{"formula": "2H-MoS₂", "case": "C(S)-F(S) associate, 2H polytype, at the measured lattice, charge -1, atom: Mo with 1 C at 1.99 Å, 1 F at 2.23 Å and 4 S at 2.39 to 2.40 Å, 2.0 Å from the defect", "xc": "PBEsol ΔSCF on r²SCAN geometries", "remark": "such values missed their lab check, which had only other elements", "Mo 3d core-level binding energy shift from the defect-free crystal [eV]": -0.36}